DFT results

HfLaO6Sb (P312), biaxially strained by +1% in the (11-20) plane, cell otherwise fixed
functional: MS1
strong optical absorption onset E_onset at 10 μm⁻¹: 4.638 eV
reflectance (589 nm): 11.42 %
589 nm refractive index: 2.021
optical constant k at λ = 589 nm: 0.000
193 nm refractive index: 2.439
optical constant k at λ = 193 nm: 0.466

AlCr (Fd-3m), -1.5% biaxial strain parallel to (110)
functional: HSE06 hybrid DFT
calculated energy gap: 0.88 eV